{"compound": "complex of a Si vacancy and 4 added H near the a-SiO₂/a-InGaZnO₄ interface", "system": "1.8 Å into the amorphous SiO2 from interface 1", "method": "HSE06", "remark": "one site in one model; this method missed its lab check", "defect level (+1/0) above EV of a-InGaZnO₄ [eV]": 0.90}